Calculated properties

NiMn5(PO4)6 (R3, #146)
functional: r2SCAN+U
valence-band effective DOS at room temperature: 5e+20 cm^-3
energy separation to the next valence band of the same spin: 0.00 eV
E_VBM − E_VBM(opposite spin): 0.36 eV

K3NpSi2O8 (C2/m, #12)
functional: r2SCAN
valence-band effective DOS at room temperature: 4.9e+20 cm^-3
energy separation to the next valence band of the same spin: 0.30 eV
E_VBM − E_VBM(opposite spin): 0.70 eV

Zn2MnNpO6 (R-3, #148)
functional: r2SCAN+U
valence-band effective DOS at room temperature: 6.3e+19 cm^-3
energy separation to the next valence band of the same spin: 0.41 eV
E_VBM − E_VBM(opposite spin): 1.64 eV

C6H14ClGdN10O7 (P-1, #2)
functional: r2SCAN+rVV10
valence-band effective DOS at room temperature: 7.9e+20 cm^-3
energy separation to the next valence band of the same spin: 0.01 eV
E_VBM − E_VBM(opposite spin): 0.01 eV